Calculated properties

Formula & Symmetry & Theory & Result \\
\hline
Cu1 Te2 Y1 & No. 156 & DFT (r2SCAN) & density 6.01 g/cc; E_coh 4.20 eV/atom \\
Ag2 Cd1 Ge1 S2 Te2 & No. 5 & r2SCAN+rVV10 & density 5.62 g/cc; energy above the convex hull of competing phases 35 meV/atom; E_coh 3.12 eV/atom \\